the 180° domain wall on (11-20) in wurtzite BN, the armchair inversion boundary, at +4% biaxial strain across the polar axis; HSE06 on r²SCAN+rVV10 geometries (remark: not checked against measurements; small changes of the gap are unreliable); calculated bandgap energy (of a single domain, on the supercell's k-mesh): 6.70 eV; calculated bandgap energy (with the walls, on the supercell's k-mesh): 6.67 eV; VBM shift relative to a single domain: -0.03 eV; CBM shift with respect to the single domain: -0.06 eV
wurtzite GaN with Sc on 33.3% of the cation sites, with the dopants filling adjacent basal planes in turn, stress-free, Ga32Sc16N48 cell; HSE (remark: this method missed its lab check); calculated bandgap energy (counting any defect levels): 3.58 eV
HfO2 (polar orthorhombic Pca2₁) doped with Sc on 6.25% of the cation sublattice and charge-balanced by vacancies on 1.56% of O sites, ε = -3% (biaxial), (001) film, Hf30Sc2O63 SQS supercell, uniform P reversal, oxygen moving across the cation planes via a Pbcm structure; HSE06 on r²SCAN+rVV10 geometries; calculated bandgap energy (at the transition state): 4.79 eV
cerium-doped Hf0.5Zr0.5O2 in the polar Pca2_1 phase, Ce on 6.25% of cation sites, zero stress, single Hf15Zr15Ce2O64 SQS, lowest-energy unconstrained switching path found, 32 f.u. reversed; HSE06 on r²SCAN+rVV10 geometries; calculated bandgap energy (at the transition state): 4.11 eV
Y-doped monoclinic Hf0.5Zr0.5O2 (P21/c) with Y on 12.5% of cation sites and charge-compensating vacancies on 3.12% of O sites, epitaxially strained to the (001) plane of the polar phase at +2% biaxial strain, in its own lowest-energy orientation, single Hf14Zr14Y4O62 SQS; r²SCAN+rVV10 (remark: not checked against measurements); calculated bandgap energy (counting any defect levels): 4.06 eV
Hf0.5Zr0.5O2 (polar orthorhombic Pca2₁) doped with Co on 3.12% of the cation sublattice and charge-balanced by vacancies on 1.56% of O sites, 0 GPa, Zr16Hf15CoO63 quasirandom supercell, single configuration; HSE (remark: not checked against measurements); calculated bandgap energy (counting any defect levels): 4.45 eV
P42/nmc-phase Hf0.5Zr0.5O2 with 12.5% Gd and 6.25% Ge cation substitution, compensated by vacancies on 3.12% of the O sites, 0 GPa, Hf13Zr13Gd4Ge2O62 quasirandom supercell, single configuration; HSE (remark: not checked against measurements; the tetragonal cell is distorted, and is tetragonal only on average; 4f levels left out); calculated bandgap energy (counting any defect levels): 5.55 eV
centrosymmetric orthorhombic (Pbcn) Hf0.5Zr0.5O2 with Sn dopants on 18.8% of the metal sites, 0 GPa, Hf13Zr13Sn6O64 quasirandom supercell, single configuration; GGA-PBEsol (remark: not checked against measurements); calculated bandgap energy (counting any defect levels): 3.85 eV
magnesium- and tantalum-codoped wurtzite GaN, with 25% and 12.5% of cation sites occupied, respectively, 0 GPa, Ga30Mg12Ta6N48 quasirandom supercell, single configuration; HSE06 on r²SCAN+rVV10 geometries (remark: this method missed its lab check); calculated bandgap energy (counting any defect levels): 2.80 eV
tetragonal (P42/nmc) ZrO2 with Ca on 3.12% of the cation sites and compensating vacancies on 1.56% of the O sites, stress-free, one quasi-random Zr31CaO63 cell; HSE06 on r²SCAN+rVV10 geometries (remark: not checked against measurements); calculated bandgap energy (counting any defect levels): 5.51 eV
tetragonal (P42/nmc) HfO2 with Cd on 9.38% of the cation sites and compensating vacancies on 4.69% of the O sites, stress-free, one quasi-random Hf29Cd3O61 cell; HSE (remark: not checked against measurements; the tetragonal cell is distorted, and is tetragonal only on average); calculated bandgap energy (counting any defect levels): 5.22 eV
Nb3Cl7 (No. 64); RPBE//rev-vdW-DF2 (remark: on a k-mesh that can miss the band edges); calculated bandgap energy: 0.96 eV
Gd-doped wurtzite Ga0.75Sc0.25N with Gd on 8.33% of cation sites, 0 GPa, Ga32Sc12Gd4N48 quasirandom supercell, single configuration; r²SCAN+rVV10 (remark: the same calculation in HSE06 missed its lab check; 4f levels left out); calculated bandgap energy (counting any defect levels): 2.66 eV
monoclinic (P21/c) HfO2 with Mg on 3.12% of the cation sites and compensating vacancies on 1.56% of the O sites, clamped to the polar phase's (111) plane at 0% biaxial strain, in its own lowest orientation, one quasi-random Hf31MgO63 cell; HSE06 on r²SCAN+rVV10 geometries (remark: not checked against measurements; the monoclinic phase is strongly distorted); calculated bandgap energy (counting any defect levels): 5.61 eV
cerium-doped HfO2 in the polar Pca2_1 phase, Ce on 9.38% of cation sites, 0 GPa, Hf29Ce3O64 quasirandom supercell, single configuration; HSE (remark: not checked against measurements); calculated bandgap energy (counting any defect levels): 4.07 eV
planar-constrained hexagonal h-GaN with 25% of the cations replaced by Sc, 0 GPa, Ga36Sc12N48 quasirandom supercell, single configuration; r²SCAN+rVV10 (remark: the same calculation in HSE06 missed its lab check); calculated bandgap energy (counting any defect levels): 2.04 eV
In,Nb-codoped polar orthorhombic HfO2 (Pca2₁) with 3.12% In and 3.12% Nb on the cation sites, 0 GPa, Hf30InNbO64 quasirandom supercell, single configuration; HSE (remark: not checked against measurements); calculated bandgap energy (counting any defect levels): 4.76 eV
tetragonal P42/nmc ZrO2 with In and Nb substituting 6.25% and 6.25% of the cations, respectively, 0 GPa, Zr28In2Nb2O64 quasirandom supercell, single configuration; r²SCAN (remark: not checked against measurements); calculated bandgap energy (counting any defect levels): 3.77 eV
the 180° domain wall on (11-20) in wurtzite AlN, the armchair inversion boundary, at -3% biaxial strain across the polar axis; r²SCAN+rVV10 (remark: not checked against measurements; small changes of the gap are unreliable); calculated bandgap energy (of a single domain, on the supercell's k-mesh): 5.31 eV; calculated bandgap energy (with the walls, on the supercell's k-mesh): 5.34 eV; VBM shift relative to a single domain: -0.04 eV; CBM shift with respect to the single domain: -0.01 eV
polar orthorhombic (Pca21) HfO2 with In on 18.8% of the cation sites and compensating vacancies on 4.69% of the O sites, stress-free, one quasi-random Hf26In6O61 cell, lowest unconstrained path found for polarization reversal in 32 formula units; HSE06 on r²SCAN+rVV10 geometries; calculated bandgap energy (at the transition state): 4.41 eV
barium-doped tetragonal Hf0.5Zr0.5O2 (space group P42/nmc) with Ba on 3.12% of its cation sites and compensating vacancies on 1.56% of its O sites, 0 GPa, Zr16Hf15BaO63 quasirandom supercell, single configuration; r²SCAN (remark: not checked against measurements; the tetragonal cell is distorted, and is tetragonal only on average); calculated bandgap energy (counting any defect levels): 4.49 eV
In-doped anatase TiO2 with 2 In substituting for Ti and 1 oxygen vacancy per 12 formula units, space group P1, fully optimized lattice, most stable atomic arrangement found; HSE06 on r²SCAN+rVV10 geometries (remark: not checked against measurements); calculated bandgap energy: 4.31 eV
Si-doped m-HfO2 (P21/c), 6.25 cat% Si, epitaxially strained to the (001) plane of the polar phase at -3% biaxial strain, in its own lowest-energy orientation, single Hf30Si2O64 SQS; HSE06 on r²SCAN+rVV10 geometries (remark: not checked against measurements); calculated bandgap energy (counting any defect levels): 5.44 eV
5-layer stack of WS2 in AbA BaB AcA CaC AcA stacking, anion positions in capital letters, lowest atomic plane first; HSE06 on r²SCAN+rVV10 geometries (remark: not checked against measurements); calculated bandgap energy: 1.69 eV